compound, space group, case, functional, E(ε) − E(0) [meV/atom], direction-averaged in-plane stress σ_ip (positive for tension) [GPa]
Mg10TlIn, C2, "-3.6% biaxial strain in the (001) plane, other dimensions held", PET-MAD-S 1.6 (machine-learned potential), 18.01, -3.779